Crystal  Space group  System  Theory  Remark  Result
Ti2HfCN2  P-3m1  -  WC  -  density of states within about 0.4 eV of the Fermi level 0.340 states/eV per atom
Cu-Fe-Co-Sn compound CuFeCoSn2  Pmma  -  AM05  -  density of states within about 0.4 eV of the Fermi level 0.886 states/eV per atom; spin polarisation near the Fermi level -19.93 %; largest spin moment on one atom 1.370 μB
Ti6As2O  C2/m  -  WC  -  density of states within about 0.4 eV of the Fermi level 0.723 states/eV per atom
Mg-Pt-Ag compound Mg3Pt12Ag  P4/mmm  -  DFT (PBEsol)  -  density of states within about 0.4 eV of the Fermi level 0.771 states/eV per atom
lead manganese oxide (PbMn2O6)  P-31m  -  rev-vdW-DF2  not the ground state  density of states within about 0.4 eV of the Fermi level 0.353 states/eV per atom; spin polarisation near the Fermi level 59.10 %; largest spin moment on one atom 2.520 μB
Mg3Y3PtCuZn  P3  neutral Y vacancy, 27-atom cell  OFR2  -  density of states within about 0.4 eV of the Fermi level 0.773 states/eV per atom
Ba-La-Bi compound BaLaBi  I4/mmm  neutral V_La, 30-atom cell  hybrid DFT (HSE06)  -  density of states within about 0.4 eV of the Fermi level 0.811 states/eV per atom
Pt-Cu compound Pt3Cu4  R3  -  mBEEF  -  density of states within about 0.4 eV of the Fermi level 0.686 states/eV per atom
samarium thallium sulfide (SmTlS2)  R-3m  neutral Tl_Sm, 28-atom cell  DFT (PBEsol)  -  density of states within about 0.4 eV of the Fermi level 1.557 states/eV per atom; spin polarisation near the Fermi level 91.57 %; net spin moment of the cell 30.24 μB; largest spin moment on one atom 5.257 μB
D0a Cu3Al  -  Ag_Cu (site 2 of 2), 1 in 24  DFT (PBEsol)  -  density of states within about 0.4 eV of the Fermi level 0.305 states/eV per atom
Pd3In  Pm-3m  Cu substituting for In, 12.5% Cu  DFT (r2SCAN)  -  density of states within about 0.4 eV of the Fermi level 0.763 states/eV per atom
cobalt silicide (CoSi4)  P3_121  Fe_Co, 1 in 6  N12  -  density of states within about 0.4 eV of the Fermi level 0.257 states/eV per atom